Formula, Method, Shortest distance across [Å], Interface dipole [eV]
Pa-3 PdAs2(110) on Fddd Ag2SO4(011), r2SCAN+rVV10, 2.34, -0.50
L10 MnPt(110)/monoclinic Y₂S₃(101̄) junction, r2SCAN+rVV10, 2.34, 0.55
orthorhombic TiSi(110)/cubic Si(100) junction, r2SCAN+rVV10, 2.33, -0.42
cubic HfRu(110)/tetragonal BaO₂(001) junction, r2SCAN+rVV10, 1.99, -0.32
AuCu3-type TmIn₃(111)/hexagonal Li₃P(0001) junction, r2SCAN+rVV10, 2.66, 1.80
rhombohedral NiS(112̄0)/trigonal Te(101̄0) junction, r2SCAN+rVV10, 2.52, 0.67
cubic CoAl(110)/trigonal Li₂ZrF₆(101̄0) junction, r2SCAN+rVV10, 2.66, 0.68
cubic YPt₃(100)/tetragonal Cu₂ZnGeSe₄(001) junction, r2SCAN+rVV10, 2.42, -0.77
Im-3m Ta(111) on P21/m In6S7(001), r2SCAN+rVV10, 2.39, -0.97
cubic LaNi₂(110)/monoclinic As₂Se₃(010) junction, r2SCAN+rVV10, 2.24, -1.79
I4/mmm Pt2Si(100) on Fm-3m PbSe(100), r2SCAN+rVV10, 2.55, 1.11
cubic VN(100)/tetragonal InGaSb₂(001) [zincblende (100)] junction, r2SCAN+rVV10, 2.29, -0.72
cubic TaN(100)/orthorhombic AlGaN₂(010) [wurtzite (10-10)] junction, r2SCAN+rVV10, 1.93, -1.13
tetragonal BaNb₇O₉(001)/cubic PtP₂(100) junction, r2SCAN+rVV10, 2.63, -2.56
cubic LaMg(111)/rocksaline MgMoN₂(0001) junction, r2SCAN+rVV10, 2.08, 0.31
C2/c Pd5B2(201) on P41212 TeO2(101), r2SCAN+rVV10, 1.31, -0.02
monoclinic Ni₃Sn₄(201̄)/orthorhombic BaCl₂(001) junction, r2SCAN+rVV10, 2.41, 0.82
cubic Fe₄N(111)/antifluorite K₂S(111) junction, r2SCAN+rVV10, 2.44, 4.52
C15 ZrW₂(110)/cubic GaP(110) junction, r2SCAN+rVV10, 2.37, -0.99
α-MoB(001)/orthorhombic SiS₂(010) junction, r2SCAN+rVV10, 2.04, 0.09
Fm-3m ThSe(100) on Cmc21 Mg2PN3(100), r2SCAN+rVV10, 2.44, 1.12
tetragonal Mn₂Au(001)/trigonal BaMg₂As₂(0001) junction, r2SCAN+rVV10, 2.62, 1.52
orthorhombic NiGe(101)/orthorhombic PbCl₂(001) junction, r2SCAN+rVV10, 2.25, 0.77
Fm-3m Pt(100) on I-4 Cu2ZnGeTe4(001), r2SCAN+rVV10, 2.48, 0.61